compound; space group; system; theory; remark; result; measured
GaAl2N3; P4/nmm; O substituting for N (next to 5 Al and 1 Ga), 1 in 24; HSE06; doubtful: it includes the strain energy of another functional's geometry; substitutional energy -0.87 eV; -
Sc3Te4; C2/m; (110) surface plane, 3.9 Å thin film; HSE06; -; work function Φ 3.87 eV; -
cubic Hf3N4; I-43d; Mn on the Hf site (Mn_Hf), 8.33% Mn doping; HSE06; doubtful: the moment doesn't fit the electron count, so bands are partly filled on this k-mesh; "calculated width of the largest electronic gap close to E_F 0.627 eV; calculated HOMO-LUMO gap 0.000 eV; cell spin magnetic moment 3.75 μB; largest local magnetic moment (spin contribution) 3.752 μB"; undoped Hf3N4 (cubic (c-Hf3N4), I-43d): band gap = 1.8 eV
Al3As6Ga4Sb; Cm; neutral As antisite on the Al site (As_Al) (site 1 of 3), 56-atom simulation cell, with respect to the elemental phases; HSE06; doubtful: it includes the strain energy of another functional's geometry; formation energy 2.51 eV; -
F2K3NaO6P2; P-3m1; neutral interstitial Li (Li_i), 28-atom supercell; HSE06; doubtful: the run may have ended in a false, metastable or unconverged electronic or spin state; calculated width of the largest electronic gap close to E_F 5.375 eV; -
ordered Al0.25Ga0.75O; C2; -; r2SCAN; -; "isotropic aggregate V_S 3.440 km s⁻¹; Debye temperature from elastic wave velocities 482.1 K"; -
CrFrSe2; R-3m; (11-20) surface plane, 7.7 Å thin film; HSE06; doubtful: it includes the strain energy of another functional's geometry; γ_surf 0.28 J m-2; -
In3SbTe2; Immm; -; r2SCAN; -; N(E) within ~0.2 eV of E_F 0.280 states/eV per atom; -
Hf4Ir4MoW3Zr4; P-43m; -; r2SCAN; -; "N(E) within ~0.4 eV of E_F 0.786 states/eV per atom; enthalpy of mixing ΔH_mix from the F-43m end members HfZrMoIr and HfZrWIr 0.360 meV/atom"; -
SrCaMo2O8; I-4m2; -; PBE0; -; "calculated width of the largest electronic gap close to E_F 6.129 eV; calculated HOMO-LUMO gap 6.129 eV"; -
NZr4; Pm-3m; neutral N monovacancy (V_N), 40-site supercell, μ_N at the N-rich limit; r2SCAN+SOC; -; formation energy 4.22 eV; -
Au4Cu4Ge; I4/mmm; (001) surface plane, 3.8 Å thin film; r2SCAN; -; work function Φ 4.78 eV; -
Fe2MnNi2Pd; P4/mmm; (110) surface plane, 3.7 Å thin film; PBEsol; -; γ_surf 2.29 J m-2; -
BiMgO3; R-3; (11-20) surface plane, 5.6 Å thin film; HSE06; -; calculated E_gap 3.04 eV; -
GaMo4S8; F-43m; W on the Mo site (W_Mo), 25% W doping; r2SCAN; -; "cell spin magnetic moment 1 μB; largest local magnetic moment (spin contribution) 0.209 μB"; -
PtPu; Cmcm; neutral Pu antisite on the Pt site (Pu_Pt), 24-site supercell, μ_Pt at the Pt-rich limit; r2SCAN; doubtful: it includes the strain energy of another functional's geometry; formation energy 5.04 eV; -